Computed values

alpha-divanadium pentoxide, +2.25% shear strain between [010] and [100] by r2SCAN+D3(BJ)-ATM -> lowest optical phonon at the zone centre (negative if imaginary) 65.64 cm⁻¹, mean electronic relative permittivity 5.135, long-wavelength refractive index (mean over directions) 2.266 [measured: unstrained V2O5 (Pmmn): electronic permittivity 4, refractive index 2.42]
CaHfSi₂O₇ (C2, no. 5) by DD-RSH-CAM -> calculated smallest direct gap 9.065 eV
Sr₄TeSe₃ (R3̄m, no. 166) by r2SCAN+D4 -> electron effective mass 0.38 m_e
K₂TaNbO₆ (R3m, no. 160) by PET-OMAD-S (machine-learned potential) (remark: without LO-TO splitting) -> highest zone-center phonon 884 cm-1